DFT results

SnGe9 (tin germanide) (Imm2), [100] axis strained uniaxially by +1.5% by DFT-PBEsol => maximum first-shell Ge–neighbour separation r_max 2.631 Å, mean transverse normal strain -0.341 %
Al4Te2SeS (P3m1) by PBE+D3(BJ) => lowest zone-center optical phonon frequency (negative if imaginary) 22.75 cm^-1